Computed values

When an O atom (bonded to 2 Ga and 1 Zn; 3.96 Å from the defect) at interstitial H (charge -1; as H on metal; nearest metals Zn at 1.6 Å, In at 2.0 Å, Zn at 3.2 Å, Zn at 3.3 Å and In at 3.7 Å) in InGaZnO4 (amorphous, low density, 5.53 g/cm³) is calculated with LAK on r2SCAN geometries (remark: such values missed their lab check; a learned potential made the glass; usually not the lowest form at this charge), the nuclear quadrupole coupling constant C_Q of ¹⁷O is 3.71 MHz.